{"compound": "orthorhombic ZnSb", "space_group": "No. 61", "method": "r2SCAN+rVV10", "volumetric mass density [g/cm³]": 6.46, "energy relative to competing phases [meV atom⁻¹]": -13, "energy of cohesion [eV/atom]": 2.29, "expt.": "density 6.33 g/cm³ (orthorhombic, 298 K)"}
{"compound": "SrGaSn", "space_group": "P63mc", "method": "HSE06", "formation energy [eV/atom]": -0.6}